Computed values

- V6AlGa (space group Amm2), on the lattice of Ta6AlGa: r²SCAN reflectance at 589 nm 56.16 %, refractive index at 589 nm 4.068, imaginary refractive index (589 nm) 3.382, refractive index at 193 nm 1.109, imaginary refractive index (193 nm) 2.429
- Ca2Mo2NO5 (space group P4/mmm): GGA-PBEsol (remark: without LO-TO splitting) highest phonon wavenumber at q = 0 (without LO–TO splitting) 781 cm⁻¹
- URe2 (space group Cmcm), +3% biaxial strain in the (001) plane: HSE theoretical bandgap energy 0.00 eV
- C₁₂H₁₆Cl₂AuN₄O₂ (space group P1̄, No. 2), (001)-plane biaxial strain: +0.8%: rVV10 (remark: doubtful: the average over energy may be far from the value at the Fermi level itself, and can even change the other way) electronic density of states near the Fermi level (within about 0.4 eV) 0.074 states/eV per atom
- C₂H₁₂N₁₂O₄ (space group C2/c, No. 15): LDA theoretical bandgap energy 1.81 eV
- HfIrMnSn (space group F4̄3m, No. 216): BLYP (remark: without LO-TO splitting) highest phonon wavenumber at q = 0 (without LO–TO splitting) 198 cm⁻¹
- LaO₆SbTa (space group P312, No. 149), at the lattice parameters of LaRuSbO₆: LDA electronic density of states near the Fermi level (within about 0.2 eV) 0.462 states/eV per atom
- BaBi₂O₄ (space group Fd3̄m, No. 227), at the lattice parameters of BaLu₂O₄: r²SCAN me* 0.42 mₑ
- FeMgPd₆ (space group Cmmm, No. 65): PET-OMat-S (machine-learned potential) formation energy per atom -0.29 eV/atom
- As₂PtRb₄ (space group R3̄m, No. 166), at p = 3 GPa: GGA-PBEsol volume 33.8 Å^3/atom
- Ga₅InSe₃Te₃ (space group Cm, No. 8), (001)-plane biaxial strain: +1%: r2SCAN+D3(BJ) theoretical bandgap energy 1.31 eV
- CrPt2In (space group P4/mmm), -1.2% biaxial strain in the (001) plane: WC net magnetization 0.00 μ_B/atom
- Bi₂ClS₄Y (space group C2/m, No. 12), at p = 1 GPa: r²SCAN distance from S to its farthest first-shell neighbor 2.741 Å, (V − V0)/V0 -2.544 %
- BaF₂ (space group P6₃/mmc, No. 194), at p = 16 GPa: WC mh* (harmonic average over directions) 1.880 mₑ, median energy of optical transitions 13.05 eV
- STe₅Zn₆ (space group P3m1, No. 156): r²SCAN volume 27.0 Å^3/atom
- S₅SeTeZn₇ (space group R3m, No. 160): LDA (remark: doubtful: it includes the strain energy of another functional's geometry) formation energy per atom -0.53 eV/atom